Calculated properties

Within LAK on r2SCAN geometries, a Zn atom (bonded to 4 O; 2.35 Å from the defect) at interstitial H (charge +1; as a hydroxyl; nearest metals Zn at 2.3 Å, Zn at 2.6 Å, Zn at 2.6 Å, Zn at 2.7 Å and Ga at 2.8 Å) in InGaZnO₄ in the amorphous phase (remark: such values missed their lab check; a learned potential made the glass) is found to have a C_Q(⁶⁷Zn) of -17.8 MHz.
Within r2SCAN on r2SCAN+rVV10 geometries, the reaction Si-CH3 + HF → Si-F + CH4 of one molecule with one Si-CH3 bond in Si₂₇C₁₈O₄₅H₅₄ model of porous organosilicate glass (SiCOH) with two methyls for every three silicon atoms (one site picked for a low-lying product, d(Si–C) = 1.84 Å, attacked Si bound to 3 O + 1 C, leaving C to 3 H + 1 Si, ∠Si–C–X = 109°, 111°, 113°) (remark: not checked against measurements; the glass is a bond-switching model) is found to have an encounter complex energy relative to the infinitely separated molecule and glass of -0.08 eV.
A Cᵢ center in alpha-alumina [R3̄c] (charge +3, spin 1/2, about C1 symmetry, nucleus: O with 4 Al at 1.85 to 2.01 Å, 2.49 Å from the atom with the most spin) was studied in DD-PBE0 on HSE06 geometries (remark: a lower, rearranged state exists), where its isotropic hyperfine parameter a for ¹⁷O equals -15.3 MHz, its anisotropic part b of the ¹⁷O hyperfine interaction (A∥ = a_iso + 2b) equals -5.81 MHz, its ¹⁷O nuclear quadrupole coupling e²Qq/h equals 2.40 MHz and its net unpaired spin inside the atomic Voronoi polyhedron equals 0.033 electrons.
gaseous Si(NMe2)(OMe) (name: (dimethylamido)(methoxo)silicon) was studied in ωB97M-V//ωB97X-D3(BJ) (remark: not checked against measurements), where its vertical ionization potential equals 8.66 eV and its adiabatic ionisation energy equals 8.12 eV.
Within rev-vdW-DF2, the reaction tmeda* → CH3N(CH2)CH2CH2N(CH3)CH3* + H* on Co/Si-terminated CoSi(100) (tmeda: tetramethylethylenediamine) (remark: this method missed its lab check) is found to have an energy barrier for the surface reaction from the adsorbed initial state of 0.78 eV and a transition-state energy referenced to the vapour-phase reactant of -1.24 eV.
an hcp-Ru/rock-salt-TaN/hcp-Ru stack with (0001) electrodes and an 3-atomic-layer, Ta-terminated TaN(111) barrier (bottom-up layer order, 4:3:4 surface meshes in the common cell, largest strain 0.3%, in-plane misorientation of close-packed rows 30° between layers 1 and 2 and 30° between layers 2 and 3) was studied in r2SCAN (remark: an idealized interface), where its interplanar separation across the TaN/upper Ru interface equals 2.21 angstrom, its minimum N-Ru distance at the interface between the TaN and the upper Ru equals 3.60 angstrom and its minimum Ta-Ru distance at the interface between the TaN and the upper Ru equals 2.46 angstrom.
Within transition-state theory on PBEsol with r2SCAN+rVV10's prefactor, a single Mo adatom on Cu(111) covered by one pseudomorphic Zn layer (remark: not checked against measurements; functionals disagree on its spin; the added element's arrangement is assumed) is found to have a per-path rate constant for hopping in the lowest-barrier direction at 25 °C of 84000 s⁻¹, a per-path rate constant for hopping in the lowest-barrier direction at 100 °C of 2.6e+06 s⁻¹, a per-path rate constant for hopping in the lowest-barrier direction at 250 °C of 1.3e+08 s⁻¹ and a per-path rate constant for hopping in the lowest-barrier direction at 400 °C of 1.1e+09 s⁻¹.
Within PBE0-D3(BJ)//ωB97X-D3(BJ), the gas-phase dissociative electron attachment e⁻ + AsH2(OEt) → AsH2⁻ + OEt (remark: not checked against measurements; a structure keeps a stray imaginary mode) is found to have a reaction threshold energy from thermochemistry at 0 K of 1.49 eV.
ring opening of adsorbed cyclo[C(CHC)CHCHCHCH] to CHCHC(CHC)CHCH* on Ni(111) was studied in r2SCAN+rVV10//rev-vdW-DF2 (remark: not checked against measurements), where its ΔE of reaction with adsorbates at infinite separation equals 0.56 eV.
Within LDA on r2SCAN+rVV10 geometries, Mg in place of Ga paired with Hf in place of Ga at the 180° domain wall on (10-10) in wurtzite GaN (the zigzag inversion boundary IDB*, charge 0, defect at (0.333, 0.667, 0) and (-0.333, 0.333, -0.5) of the non-polar parent's cell, one defect per 99 Å² of wall, wall moving held flat) (remark: not checked against measurements) is found to have an overall energy barrier for the domain wall to pass the defect, easier direction of 3.562 eV, an overall energy barrier for the domain wall to pass the defect, harder direction of 3.600 eV and a domain-wall motion barrier without the defect, for the same wall area of 3.459 eV.
Within HSE06-D3(BJ)//r2SCAN+rVV10, H2O adsorbed on a full inhibitor layer of butylphosphonic acid (bound by BuPO3H2 + OH* → PC4H10O3* + H2O; 4.7 per nm²) on amorphous Ta₂O₅ with 4.7 OH/nm² (1.27 nm² of surface per supercell) (remark: r2SCAN+rVV10 missed its lab check on layers' densities and losses; one patch of a glass that a learned potential made; the reference surface relaxed to a lower form; the slab has a lower form) is found to have an adsorption energy for molecular (undissociated) adsorption, negative if favorable of -0.55 eV.
Within r2SCAN, an O atom (bonded to 1 In and 2 Zn; 3.48 Å from the defect) at an O vacancy (charge 0; the missing O was bonded to 1 In, 1 Ga and 1 Zn; nearest metals Ga at 1.4 Å, In at 1.8 Å, Zn at 2.5 Å, In at 3.5 Å and In at 3.5 Å) in amorphous In-Ga-Zn oxide (In:Ga:Zn = 1:1:4) (remark: not checked against measurements; a learned potential made the glass; with the core hole its sign may differ) is found to have an O 1s XPS binding energy shift (initial-state approximation) referenced to the mean of all O sites in the defect-free film of -0.13 eV and an initial-state O 1s core-level shift (CLS) from the same atom's binding energy in the pristine structure of -0.02 eV.
initially clean, siloxane-terminated α-quartz SiO₂(0001) with 7.0 O/nm² replaced by F (2 F per O) (periodic surface cell, 1.44 nm² in area) was studied in HSE06//r2SCAN+rVV10 (remark: a rebuilt layer, which a real surface needn't reach), where its valence band maximum of the slab's upper half relative to vacuum equals -10.56 eV and its conduction band minimum of the slab's upper half relative to vacuum equals -1.89 eV.
Within ωB97M-V//ωB97X-D3(BJ), the gas-phase dissociative electron attachment e⁻ + AlMe(acac) → AlMe + acac⁻ (acac: acetylacetonato) (remark: not checked against measurements) is found to have a reaction threshold energy from thermochemistry at 0 K of 1.14 eV.
Within rev-vdW-DF2, SiH2Cl adsorbed on Si-terminated ZrSi2(021) (axes c < a < b) is found to have a d_min(Si_ads-Si_surf) of 2.32 angstrom, a minimum adsorbate–surface Si–Zr distance of 2.99 angstrom, a minimum adsorbate–surface H–Zr distance of 2.14 angstrom, a maximum Si–H bond distance in the adsorbate of 1.56 angstrom and an internal Si-Cl bond length of the adsorbate of 2.07 angstrom.
Within PBE0-D3(BJ)//ωB97X-D3(BJ), gaseous MgH(iPr) (name: hydrido(isopropyl)magnesium) (remark: not checked against measurements) is found to have a vertical ionization potential of 8.00 eV, an adiabatic ionisation energy of 7.39 eV, an AEA of 0.29 eV and a VDE (anion) of 0.71 eV.